Sn2SiGe3 [Cm]
functional: DFT-PBEsol
B_0: 60 GPa

Mg6IrCu2 [P-3m1]
functional: DFT-PBEsol
B_0: 66 GPa

Al7NP6 [I-4m2]
functional: DFT-PBEsol
B_0: 95 GPa

NbVW [P4/nmm]
functional: MACE-MPA-0 (machine-learned potential)
B_0: 235 GPa

Lu2ZrN2 [R-3m]
functional: rVV10
B_0: 128 GPa

Ta3Ni [Pm-3n]
functional: SevenNet-l3i5 (machine-learned potential)
B_0: 199 GPa

NaBa2CsCl6 [R3]
functional: DFT-PBEsol
B_0: 17 GPa

Ti2TaVC4 [P2/m]
functional: PET-OMat-S (machine-learned potential)
B_0: 270 GPa